Task: estimate the r2SCAN on HSE06 geometries result for the phosphorus–boron complex (P(Si)–B(Si)) in β-Si3N4 (charge -1, spin 1/2, about C1 symmetry, nucleus: N with 1 B at 1.60 Å, 1 P at 1.67 Å and 1 Si at 1.76 Å, 1.67 Å from the atom with the most spin) (remark: this charge is never the stable one).
Answer: quadrupole coupling eQVzz/h of ¹⁴N -2.47 MHz and net spin on the atom (in its Voronoi cell) 0.098 electrons